compound; symmetry; case; functional; remark; density of electronic states g(E) within roughly 0.4 eV on either side of the Fermi level [states/eV per atom]
Ag3CuBr8; #166; 1 GPa; BLYP; -; 0.971
Pd8Sn3; C2/m; +4.5% uniaxial strain along [100]; PBEsol; doubtful: the average over energy may be far from the value at the Fermi level itself, and can even change the other way; 0.475